DFT results

DFT-r2SCAN gives Nb2Ir2In in P4/mbm an average interband ε₂ between 800 and 2500 nm of 32.